First-principles data

Calculations on gaseous SiCl3OCH(CH2N(CH3)2)(CH3) (p = 10 Pa, p(N₂) = 100 Pa) with unimolecular rate theory on CCSD(T)//PBE0-D3(BJ) (remark: the same calculation in ωB97M-V missed its lab check on main-group rates; faster routes may be missing) yield a log10 of the total one-step unimolecular decomposition rate in s⁻¹ (100 °C) of -19.1, a log10 of the total one-step unimolecular decomposition rate in s⁻¹ (200 °C) of -12.0, a log10 of the total one-step unimolecular decomposition rate in s⁻¹ (300 °C) of -7.4, a log10 of the total one-step unimolecular decomposition rate in s⁻¹ (400 °C) of -4.1 and a temperature at which the total one-step unimolecular decomposition rate reaches 0.01 s⁻¹ of 470 °C.

Calculations on gaseous AlH(CH3)2 (10 Pa in 100 Pa of N2) with unimolecular rate theory on ωB97M-V//PBE0-D3(BJ) (remark: this method missed its lab check on main-group rates; faster routes may be missing) yield a log10 of the total one-step unimolecular decomposition rate in s⁻¹ (100 °C) of -31.8, a log10 of the total one-step unimolecular decomposition rate in s⁻¹ (200 °C) of -20.9, a log10 of the total one-step unimolecular decomposition rate in s⁻¹ (300 °C) of -14.0, a log10 of the total one-step unimolecular decomposition rate in s⁻¹ (400 °C) of -9.5 and a temperature at which the total one-step unimolecular decomposition rate reaches 0.01 s⁻¹ of 665 °C.

Calculations on gaseous Al(CH3CH(CH3)O)I2 (p = 10 Pa, p(N₂) = 100 Pa) with unimolecular rate theory on r2SCAN-D4//PBE0-D3(BJ) (remark: the same calculation in ωB97M-V missed its lab check on main-group rates) yield a log10 of the total one-step unimolecular decomposition rate in s⁻¹ (100 °C) of -5.3, a log10 of the total one-step unimolecular decomposition rate in s⁻¹ (200 °C) of -0.8, a log10 of the total one-step unimolecular decomposition rate in s⁻¹ (300 °C) of 2.1, a log10 of the total one-step unimolecular decomposition rate in s⁻¹ (400 °C) of 3.8 and a temperature at which the total one-step unimolecular decomposition rate reaches 0.01 s⁻¹ of 170 °C.

With unimolecular rate theory on r2SCAN-D4//PBE0-D3(BJ), we obtain for gaseous Al(N(CH3)2)(C2H5)2 (p = 10 Pa, p(N₂) = 100 Pa) (remark: the same calculation in ωB97M-V missed its lab check on main-group rates) a log10 of the total one-step unimolecular decomposition rate in s⁻¹ (100 °C) of -7.3, a log10 of the total one-step unimolecular decomposition rate in s⁻¹ (200 °C) of -2.9, a log10 of the total one-step unimolecular decomposition rate in s⁻¹ (300 °C) of -0.1, a log10 of the total one-step unimolecular decomposition rate in s⁻¹ (400 °C) of 1.9 and a temperature at which the total one-step unimolecular decomposition rate reaches 0.01 s⁻¹ of 225 °C.

Calculations on gaseous BHCl2 (10 Pa in 100 Pa of N2) with unimolecular rate theory on ωB97M(2)//PBE0-D3(BJ) (remark: the same calculation in ωB97M-V missed its lab check on main-group rates) yield a log10 of the total one-step unimolecular decomposition rate in s⁻¹ (100 °C) of -39.2, a log10 of the total one-step unimolecular decomposition rate in s⁻¹ (200 °C) of -28.5, a log10 of the total one-step unimolecular decomposition rate in s⁻¹ (300 °C) of -21.5 and a log10 of the total one-step unimolecular decomposition rate in s⁻¹ (400 °C) of -16.6.

Calculations on gaseous HiPr-amd (10 Pa in 100 Pa of N2, HiPr-amd: N,N'-diisopropylacetamidine) with unimolecular rate theory on r2SCAN-D4//PBE0-D3(BJ) (remark: the same calculation in ωB97M-V missed its lab check on main-group rates; faster routes may be missing) yield a log10 of the total one-step unimolecular decomposition rate in s⁻¹ (100 °C) of -15.0, a log10 of the total one-step unimolecular decomposition rate in s⁻¹ (200 °C) of -9.1, a log10 of the total one-step unimolecular decomposition rate in s⁻¹ (300 °C) of -4.8, a log10 of the total one-step unimolecular decomposition rate in s⁻¹ (400 °C) of -1.3 and a temperature at which the total one-step unimolecular decomposition rate reaches 0.01 s⁻¹ of 375 °C.

With unimolecular rate theory on CCSD(T)//PBE0-D3(BJ), we obtain for gaseous AlH2(CH3O) (p = 10 Pa, p(N₂) = 100 Pa) (remark: the same calculation in ωB97M-V missed its lab check on main-group rates) a log10 of the total one-step unimolecular decomposition rate in s⁻¹ (100 °C) of -14.6, a log10 of the total one-step unimolecular decomposition rate in s⁻¹ (200 °C) of -8.4, a log10 of the total one-step unimolecular decomposition rate in s⁻¹ (300 °C) of -4.6, a log10 of the total one-step unimolecular decomposition rate in s⁻¹ (400 °C) of -2.0 and a temperature at which the total one-step unimolecular decomposition rate reaches 0.01 s⁻¹ of 400 °C.

Calculations on gaseous Al(iPr-amd)(C2H5)2 (10 Pa in 100 Pa of N2, iPr-amd: N,N'-diisopropylacetamidinate) with unimolecular rate theory on ωB97M-V//PBE0-D3(BJ) (remark: this method missed its lab check on main-group rates) yield a log10 of the total one-step unimolecular decomposition rate in s⁻¹ (100 °C) of -17.8, a log10 of the total one-step unimolecular decomposition rate in s⁻¹ (200 °C) of -11.3, a log10 of the total one-step unimolecular decomposition rate in s⁻¹ (300 °C) of -7.0, a log10 of the total one-step unimolecular decomposition rate in s⁻¹ (400 °C) of -4.0 and a temperature at which the total one-step unimolecular decomposition rate reaches 0.01 s⁻¹ of 485 °C.

Calculations on gaseous Al(N(CH3)2)2Cp (p = 10 Pa, p(N₂) = 100 Pa) with unimolecular rate theory on ωB97M(2)//PBE0-D3(BJ) (remark: the same calculation in ωB97M-V missed its lab check on main-group rates) yield a log10 of the total one-step unimolecular decomposition rate in s⁻¹ (100 °C) of -12.3, a log10 of the total one-step unimolecular decomposition rate in s⁻¹ (200 °C) of -6.9, a log10 of the total one-step unimolecular decomposition rate in s⁻¹ (300 °C) of -3.4, a log10 of the total one-step unimolecular decomposition rate in s⁻¹ (400 °C) of -0.9 and a temperature at which the total one-step unimolecular decomposition rate reaches 0.01 s⁻¹ of 350 °C.

Calculations on gaseous Al(N(CH3)2)Br2 (10 Pa in 100 Pa of N2) with unimolecular rate theory on PBE0-D3(BJ) (remark: the same calculation in ωB97M-V missed its lab check on main-group rates) yield a log10 of the total one-step unimolecular decomposition rate in s⁻¹ (100 °C) of -9.1, a log10 of the total one-step unimolecular decomposition rate in s⁻¹ (200 °C) of -4.3, a log10 of the total one-step unimolecular decomposition rate in s⁻¹ (300 °C) of -1.2, a log10 of the total one-step unimolecular decomposition rate in s⁻¹ (400 °C) of 1.0 and a temperature at which the total one-step unimolecular decomposition rate reaches 0.01 s⁻¹ of 270 °C.

Calculations on gaseous SiH2Br2 (p = 10 Pa, p(N₂) = 100 Pa) with unimolecular rate theory on ωB97M-V//PBE0-D3(BJ) (remark: this method missed its lab check on main-group rates) yield a log10 of the total one-step unimolecular decomposition rate in s⁻¹ (100 °C) of -24.3, a log10 of the total one-step unimolecular decomposition rate in s⁻¹ (200 °C) of -16.3, a log10 of the total one-step unimolecular decomposition rate in s⁻¹ (300 °C) of -11.2, a log10 of the total one-step unimolecular decomposition rate in s⁻¹ (400 °C) of -7.7 and a temperature at which the total one-step unimolecular decomposition rate reaches 0.01 s⁻¹ of 680 °C.

With unimolecular rate theory on ωB97M-V//PBE0-D3(BJ), we obtain for gaseous Al(N(CH3)2)2(CH3) (p = 10 Pa, p(N₂) = 100 Pa) (remark: this method missed its lab check on main-group rates) a log10 of the total one-step unimolecular decomposition rate in s⁻¹ (100 °C) of -11.9, a log10 of the total one-step unimolecular decomposition rate in s⁻¹ (200 °C) of -6.6, a log10 of the total one-step unimolecular decomposition rate in s⁻¹ (300 °C) of -3.2, a log10 of the total one-step unimolecular decomposition rate in s⁻¹ (400 °C) of -0.7 and a temperature at which the total one-step unimolecular decomposition rate reaches 0.01 s⁻¹ of 345 °C.

Calculations on gaseous Zr(N(CH3)2)3Cp (p = 10 Pa, p(N₂) = 100 Pa) with unimolecular rate theory on PBE0-D3(BJ) (remark: the same calculation in ωB97M-V missed its lab check on main-group rates) yield a log10 of the total one-step unimolecular decomposition rate in s⁻¹ (100 °C) of -9.2, a log10 of the total one-step unimolecular decomposition rate in s⁻¹ (200 °C) of -3.2, a log10 of the total one-step unimolecular decomposition rate in s⁻¹ (300 °C) of 0.6, a log10 of the total one-step unimolecular decomposition rate in s⁻¹ (400 °C) of 3.2 and a temperature at which the total one-step unimolecular decomposition rate reaches 0.01 s⁻¹ of 230 °C.

Calculations on gaseous AlH2(CH3) (p = 10 Pa, p(N₂) = 100 Pa) with unimolecular rate theory on CCSD(T)//PBE0-D3(BJ) (remark: the same calculation in ωB97M-V missed its lab check on main-group rates) yield a log10 of the total one-step unimolecular decomposition rate in s⁻¹ (100 °C) of -26.6, a log10 of the total one-step unimolecular decomposition rate in s⁻¹ (200 °C) of -18.2, a log10 of the total one-step unimolecular decomposition rate in s⁻¹ (300 °C) of -12.7, a log10 of the total one-step unimolecular decomposition rate in s⁻¹ (400 °C) of -8.8 and a temperature at which the total one-step unimolecular decomposition rate reaches 0.01 s⁻¹ of 690 °C.

With unimolecular rate theory on ωB97M(2)//PBE0-D3(BJ), we obtain for gaseous SiH3OCH3 (10 Pa in 100 Pa of N2) (remark: the same calculation in ωB97M-V missed its lab check on main-group rates) a log10 of the total one-step unimolecular decomposition rate in s⁻¹ (100 °C) of -25.3, a log10 of the total one-step unimolecular decomposition rate in s⁻¹ (200 °C) of -17.1, a log10 of the total one-step unimolecular decomposition rate in s⁻¹ (300 °C) of -11.7, a log10 of the total one-step unimolecular decomposition rate in s⁻¹ (400 °C) of -7.9 and a temperature at which the total one-step unimolecular decomposition rate reaches 0.01 s⁻¹ of 650 °C.

Calculations on gaseous SiHCl3 (10 Pa in 100 Pa of N2) with unimolecular rate theory on r2SCAN-D4//PBE0-D3(BJ) (remark: the same calculation in ωB97M-V missed its lab check on main-group rates) yield a log10 of the total one-step unimolecular decomposition rate in s⁻¹ (100 °C) of -23.5, a log10 of the total one-step unimolecular decomposition rate in s⁻¹ (200 °C) of -15.6, a log10 of the total one-step unimolecular decomposition rate in s⁻¹ (300 °C) of -10.5, a log10 of the total one-step unimolecular decomposition rate in s⁻¹ (400 °C) of -7.0 and a temperature at which the total one-step unimolecular decomposition rate reaches 0.01 s⁻¹ of 640 °C.

Calculations on gaseous Al(N(CH3)2)2F (p = 10 Pa, p(N₂) = 100 Pa) with unimolecular rate theory on CCSD(T)//PBE0-D3(BJ) (remark: the same calculation in ωB97M-V missed its lab check on main-group rates) yield a log10 of the total one-step unimolecular decomposition rate in s⁻¹ (100 °C) of -11.6, a log10 of the total one-step unimolecular decomposition rate in s⁻¹ (200 °C) of -6.3, a log10 of the total one-step unimolecular decomposition rate in s⁻¹ (300 °C) of -2.8, a log10 of the total one-step unimolecular decomposition rate in s⁻¹ (400 °C) of -0.3 and a temperature at which the total one-step unimolecular decomposition rate reaches 0.01 s⁻¹ of 330 °C.

Calculations on gaseous Zn(C2H5)F (p = 10 Pa, p(N₂) = 100 Pa) with unimolecular rate theory on ωB97M-V//PBE0-D3(BJ) (remark: this method missed its lab check on main-group rates) yield a log10 of the total one-step unimolecular decomposition rate in s⁻¹ (100 °C) of -19.6, a log10 of the total one-step unimolecular decomposition rate in s⁻¹ (200 °C) of -12.7, a log10 of the total one-step unimolecular decomposition rate in s⁻¹ (300 °C) of -8.1, a log10 of the total one-step unimolecular decomposition rate in s⁻¹ (400 °C) of -4.8 and a temperature at which the total one-step unimolecular decomposition rate reaches 0.01 s⁻¹ of 515 °C.

With unimolecular rate theory on CCSD(T)//PBE0-D3(BJ), we obtain for gaseous cyclo[C(CH3)CH2CH2CH2CH2CH] (p = 10 Pa, p(N₂) = 100 Pa) (remark: the same calculation in ωB97M-V missed its lab check on main-group rates; faster routes may be missing) a log10 of the total one-step unimolecular decomposition rate in s⁻¹ (100 °C) of -24.1, a log10 of the total one-step unimolecular decomposition rate in s⁻¹ (200 °C) of -16.2, a log10 of the total one-step unimolecular decomposition rate in s⁻¹ (300 °C) of -11.1, a log10 of the total one-step unimolecular decomposition rate in s⁻¹ (400 °C) of -7.5 and a temperature at which the total one-step unimolecular decomposition rate reaches 0.01 s⁻¹ of 630 °C.

Calculations on gaseous BH2OH (p = 10 Pa, p(N₂) = 100 Pa) with unimolecular rate theory on PBE0-D3(BJ) (remark: the same calculation in ωB97M-V missed its lab check on main-group rates) yield a log10 of the total one-step unimolecular decomposition rate in s⁻¹ (100 °C) of -19.9, a log10 of the total one-step unimolecular decomposition rate in s⁻¹ (200 °C) of -13.3, a log10 of the total one-step unimolecular decomposition rate in s⁻¹ (300 °C) of -9.0, a log10 of the total one-step unimolecular decomposition rate in s⁻¹ (400 °C) of -6.0 and a temperature at which the total one-step unimolecular decomposition rate reaches 0.01 s⁻¹ of 605 °C.

Calculations on gaseous AlH2(N(CH3)2) (p = 10 Pa, p(N₂) = 100 Pa) with unimolecular rate theory on CCSD(T)//PBE0-D3(BJ) (remark: the same calculation in ωB97M-V missed its lab check on main-group rates) yield a log10 of the total one-step unimolecular decomposition rate in s⁻¹ (100 °C) of -9.7, a log10 of the total one-step unimolecular decomposition rate in s⁻¹ (200 °C) of -4.7, a log10 of the total one-step unimolecular decomposition rate in s⁻¹ (300 °C) of -1.6, a log10 of the total one-step unimolecular decomposition rate in s⁻¹ (400 °C) of 0.7 and a temperature at which the total one-step unimolecular decomposition rate reaches 0.01 s⁻¹ of 285 °C.

Calculations on gaseous CH3F (10 Pa in 100 Pa of N2) with unimolecular rate theory on r2SCAN-D4//PBE0-D3(BJ) (remark: the same calculation in ωB97M-V missed its lab check on main-group rates) yield a log10 of the total one-step unimolecular decomposition rate in s⁻¹ (100 °C) of -42.3, a log10 of the total one-step unimolecular decomposition rate in s⁻¹ (200 °C) of -30.6, a log10 of the total one-step unimolecular decomposition rate in s⁻¹ (300 °C) of -23.0 and a log10 of the total one-step unimolecular decomposition rate in s⁻¹ (400 °C) of -17.7.

Calculations on gaseous SiHF3 (p = 10 Pa, p(N₂) = 100 Pa) with unimolecular rate theory on CCSD(T)//PBE0-D3(BJ) (remark: the same calculation in ωB97M-V missed its lab check on main-group rates) yield a log10 of the total one-step unimolecular decomposition rate in s⁻¹ (100 °C) of -38.6, a log10 of the total one-step unimolecular decomposition rate in s⁻¹ (200 °C) of -27.4, a log10 of the total one-step unimolecular decomposition rate in s⁻¹ (300 °C) of -20.2 and a log10 of the total one-step unimolecular decomposition rate in s⁻¹ (400 °C) of -15.1.

With unimolecular rate theory on PBE0-D3(BJ), we obtain for gaseous Zn(iPr-amd)(C2H5) (10 Pa in 100 Pa of N2, iPr-amd: N,N'-diisopropylacetamidinate) (remark: the same calculation in ωB97M-V missed its lab check on main-group rates; faster routes may be missing) a log10 of the total one-step unimolecular decomposition rate in s⁻¹ (100 °C) of -14.1, a log10 of the total one-step unimolecular decomposition rate in s⁻¹ (200 °C) of -8.4, a log10 of the total one-step unimolecular decomposition rate in s⁻¹ (300 °C) of -4.5, a log10 of the total one-step unimolecular decomposition rate in s⁻¹ (400 °C) of -1.2 and a temperature at which the total one-step unimolecular decomposition rate reaches 0.01 s⁻¹ of 375 °C.